Calculated properties

1. ScGaN2 [R-3m]: PET-OMAD-S (machine-learned potential) enthalpy of formation -1.11 eV per atom